Task: estimate the ωB97X-D3(BJ) result for gaseous WF(OH) (name: fluoro(hydroxo)tungsten) (remark: a ground state's spin is unsure).
Answer: W-F distance 1.846 Å, W-O distance 1.815 Å and F-W-O angle 179 degrees

Q: What does ωB97X-D3(BJ) give for gaseous WFCl4 (name: tetrachlorofluorotungsten)?
A: The W-F distance is 1.820 Å, the shortest W-Cl distance (center to ligand) is 2.227 Å, the longest W-Cl distance (center to ligand) is 2.298 Å, the smallest Cl-W-Cl angle is 91 degrees, the largest Cl-W-Cl angle is 176 degrees and the smallest Cl-W-F angle is 88 degrees.

Q: What does PBE0-D3(BJ) give for gaseous WOF2?
A: The W-F distance (centre to ligand) is 1.832 Å, the W-O distance (centre to ligand) is 1.666 Å, the intrinsic atomic orbital charge on the central W is 1.43 e and the Bader charge on the central W is 2.17 e.

Q: What does ωB97X-D3(BJ) give for the gas-phase reaction WF6 + SiH(OSiH3)3 → W(Si(OSiH3)3)F5 + HF (second reactant: a molecular model of a hydride; surface modeled: silica)?
A: The W-F distance (reacting bond in the first reactant) is 1.84 Å, the W-F Mayer bond order (reacting bond in the first reactant) is 1.09, the Hirshfeld charge on the W in the first reactant is 0.99 e, the H-Si distance (reacting bond in the second reactant) is 1.47 Å and the H-Si Mayer bond order (reacting bond in the second reactant) is 0.97.

Q: What does ωB97X-D3(BJ) give for vapor-phase SiH2 insertion into a bond of WF6 producing W(SiH2F)F5?
A: The W-F distance (reacting bond in the first reactant) is 1.84 Å, the W-F Mayer bond order (reacting bond in the first reactant) is 1.09 and the Hirshfeld charge on the W in the first reactant is 0.99 e.

Task: estimate the ωB97X-D3(BJ) result for the vapor-phase conversion of WF6 to W(CH3CH(CH3)O)F5 by protonolysis with CH3CH(CH3)OH (byproduct HF).
Answer: W-F distance (reacting bond in the first reactant) 1.84 Å, W-F Mayer bond order (reacting bond in the first reactant) 1.09, Hirshfeld charge on the W in the first reactant 0.99 e, H-O distance (reacting bond in the second reactant) 0.96 Å and H-O Mayer bond order (reacting bond in the second reactant) 0.98

Task: estimate the ωB97X-D3(BJ) result for the transition structure for forming WF5 and SiH3F from WF6 and SiH3 by gas-phase abstraction (doublet path).
Answer: W-F distance (breaking bond) 1.85 Å, W-F Mayer bond order (breaking bond) 1.03, Si-F distance (forming bond) 2.97 Å and Si-F Mayer bond order (forming bond) 0.00

Q: What does ωB97X-D3(BJ) give for the W(CH3)F5···Al(CH3)2F product complex formed by gas-phase ligand exchange between WF6 and Al(CH3)3 (singlet)?
A: The W-F distance (bond that the reaction breaks) is 2.11 Å, the W-F Mayer bond order (bond that the reaction breaks) is 0.45, the Al-C distance (bond that the reaction breaks) is 4.28 Å, the Al-C Mayer bond order (bond that the reaction breaks) is 0.00, the W-C distance (bond that the reaction forms) is 2.12 Å and the W-C Mayer bond order (bond that the reaction forms) is 1.09.